Computed values

Crystal & Symmetry & Method & Result \\
\hline
Fe$_2$VAl intermetallic & #123 & r²SCAN & absorption cross section per particle volume (C$_{abs}$/V) for a small sphere immersed in water, 400 to 700 nm 6.8 μm²/μm³; absorption cross section per particle volume (C$_{abs}$/V) for a small sphere immersed in water, 700 to 1350 nm 1.7 μm²/μm³ \\
Na$_3$DyY$_2$S$_6$ (sodium dysprosium yttrium sulfide) & #12 & r²SCAN & shortest Dy–S bond length 2.75 Å; shortest Y–S bond length 2.75 Å; shortest Na–S bond length 2.91 Å \\
MnTiO4 & Cccm & r²SCAN+U shifted to the HSE06 gap & lowest photon energy with direct absorption coefficient α$_{dir}$ ≥ 1 μm⁻¹ 3.56 eV; computed offset of the absorption onset above the band gap 0.31 eV; lowest photon energy with direct absorption coefficient α$_{dir}$ ≥ 10 μm⁻¹ 3.88 eV; direct-transition absorption coefficient α(589 nm) 0.00 per μm; ideal solar cell efficiency for a 0.5 μm thick absorber with direct absorption only 1.3 % \\
Nb$_4$FeRu$_5$ intermetallic & #12 & r²SCAN & log-log slope of magnetic moment versus volume 2.39; bulk modulus 235 GPa \\